First-principles data

intermetallic Fe₄RuRh₃ (P4/mmm) was studied in r2SCAN, where its magnetic moment per atom equals 2.3 Bohr magnetons per atom.
Within r²SCAN+U, U2O4Br3Cl (C2/m) is found to have a magnetic moment per atom of 0.0 Bohr magnetons per atom.
Within r2SCAN, the calcium hafnium nickel silicide CaHfNi₄Si₄ (P4/mmm) is found to have a magnetic moment per atom of 0.0 Bohr magnetons per atom.
Within r2SCAN, the cobalt copper germanide Co₂CuGe₂ (Pmma) is found to have a magnetic moment per atom of 0.2 Bohr magnetons per atom.
RbCo(SO4)2 (P-1) was studied in r²SCAN+U, where its magnetic moment per atom equals 0.0 Bohr magnetons per atom.
the lithium thorium phosphide Li₂ThP₂ (P3̄m1) was studied in r²SCAN+rVV10, where its magnetic moment per atom equals 0.0 Bohr magnetons per atom.
Within r²SCAN+rVV10, olivine-type Fe₂SiSe₄ is found to have a magnetic moment per atom of 0.0 Bohr magnetons per atom.
scheelite-type CaZnF₄ was studied in r²SCAN0, where its magnetic moment per atom equals 0.0 Bohr magnetons per atom.
Sr2VMoO6 (I4/m) was studied in r²SCAN+U, where its magnetic moment per atom equals 0.0 Bohr magnetons per atom.
SeO₂ (Cmce) was studied in r²SCAN+rVV10, where its magnetic moment per atom equals 0.0 Bohr magnetons per atom.
the cesium potassium zinc telluride CsKZnTe₂ (I4mm) was studied in r2SCAN, where its magnetic moment per atom equals 0.0 Bohr magnetons per atom.
Al₂Si₄O₁₁ (C2/m) was studied in PBE, where its magnetic moment per atom equals 0.0 Bohr magnetons per atom.